Computed values

Formula & Space group & Functional & Result \\
\hline
Sr2Zn & I4/mmm & SevenNet-l3i5 (machine-learned potential) & lowest optical phonon frequency at Γ (imaginary shown as negative) 61.97 1/cm \\
Y2HfP3 & I4/mmm & HISS & density of states within about 0.2 eV of the Fermi energy 0.208 states/eV per atom \\